Simulation summary

Formula; System; Method; Remark; Result
a 6-atom Ta cluster on monolayer WS2; lowest form found, unreacted with the surface; PBEsol; "the same calculation in r2SCAN+rVV10 missed its lab check; rests on an intact structure that is metastable against reacting with the surface"; "average adatom–adatom binding energy per atom of the cluster, isolated-adatom reference (positive = attractive) 3.55 eV; energy required to detach a single atom from the cluster onto the bare surface as an isolated adatom 5.00 eV; ΔE per atom relative to bulk metal 2.60 eV; cluster binding energy per atom with respect to atoms in vacuum (> 0 if bound) 6.34 eV; fragmentation energy into adsorbed clusters of 3 and 3 atoms 5.29 eV"
substitutional H at a site 2.2 Å below the Ir(111) surface; H sits at the side of the vacancy, whose formation is included; rev-vdW-DF2; this method missed its lab check on pure metals; "substitution energy (H taken from gaseous ½ H2, Ir returned to solid Ir) 1.46 eV; E_seg (vs. equivalent site 4.4 Å deep, negative when this site is preferred) -0.70 eV"
a-InGaZnO4 model prepared by cooling at 3 K/ps; "O atom (bonded to 2 Ga and 1 Zn; 3.36 Å from the defect) at interstitial H (charge -1; as H on metal; nearest metals Zn at 1.8 Å, In at 2.0 Å, Zn at 2.1 Å, Ga at 3.1 Å and Ga at 3.4 Å)"; r2SCAN; "such values missed their lab check; a learned potential made the glass; usually not the lowest form at this charge; includes a lasting rearrangement of the glass"; "NQCC C_Q for ¹⁷O 4.71 MHz; asymmetry η_Q of the quadrupole coupling tensor 0.67"
bare Ru(0001); "surface Ru atom (bonded to H and 9 Ru, and to C of the adsorbate; 0.2 Å above the adsorbate-free surface's top heavy atom) beside the adsorbed product of the step C5H5* → C5H4* + H* (earlier: Cp is adsorbed alone), coverage 0.99 per nm²"; RPBE ΔSCF on r2SCAN+rVV10 geometries; "its lab check passed, but had no case like this; the product may have lower forms"; "binding energy of the Ru 3d5/2 photoemission line (zero at the Fermi level, calibrated using one measured line) 279.86 eV; Ru 3d5/2 chemical shift referenced to the substrate's own Ru 3d5/2 line -0.13 eV"
monoclinic HfO2; technetium-for-hafnium substitution, N↑ − N↓ equivalent to 0 μB at q = -3 and 1 μB at q = -4, higher-lying local minimum at q = -3; HSE06; "one charge is never the lowest (negative U); a lower electronic state was found; such values missed their lab check"; "reorganization energy in charge state -3, from the optimized geometry of charge state -4 1.01 eV; Huang–Rhys factor S for relaxation in charge state -3 from the geometry of charge state -4 31; effective phonon energy ħΩ in charge state -3, along the -3/-4 configuration coordinate 26 meV; reorganization energy in charge state -4, from the optimized geometry of charge state -3 1.06 eV; Huang–Rhys factor S for relaxation in charge state -4 from the geometry of charge state -3 32; effective phonon energy ħΩ in charge state -4, along the -3/-4 configuration coordinate 27 meV"
clean CoSi2(111) with the surface stacking sequence Si/Co/Si; "surface Co atom (bonded to 7 Si, and to C of the adsorbate; 0.4 Å below the adsorbate-free surface's top heavy atom) beside reacted EtCOOH (split into C3H5O (on Co and Si) and OH (on Si)), at a coverage of 0.91/nm²"; r2SCAN on r2SCAN+rVV10 geometries; other products may be lower; "ground-state Bader charge of Co -0.82 e; Bader charge on core-ionised Co, counting the hole's positive charge -0.62 e"
gaseous ZnEt(SiMe3); name: ethyl(trimethylsilyl)zinc; ωB97X-D3(BJ); -; zero-point energy 4.805 eV
amorphous SiO2 with 4.1 OH per nm²; "reaction O-H* + Ru(C6H6)(chd) → O-Ru(C6H6)(chd·H)* (Ru(C6H6)(chd) = (benzene)(1,3-cyclohexadiene)ruthenium) at a full inhibitor layer of (dimethylamino)trimethylsilane (bound by SiMe3(NMe2) + H* → SiC3H9* + C2H7N; 2.8 per nm²), less one molecule per cell,, 1.45 nm² cell"; ωB97M-V//r2SCAN+rVV10; "not checked against measurements; one patch of a glass that a learned potential made; the slab has a lower form"; energy of the adsorbed products relative to the separated reactants -0.20 eV